Calculations on a Cr atom (bonded to 6 C, and to 3 Ru of the surface) of intact adsorbed Cr(CO)6 on Ru(0001) with one hcp-bound O atom per four top-layer Ru atoms (2×2 periodicity) (areal coverage of 0.99 per square nanometer) with RPBE ΔSCF on r²SCAN+rVV10 geometries (remark: its lab check passed, but had no case like this; its calibration, in a metal, may not carry over; at best metastable, as a reacted form is lower; less sure for a transition metal in a compound) yield a Cr 2p3/2 core-level binding energy relative to EF (calibrated against one experimental peak) of 574.52 eV.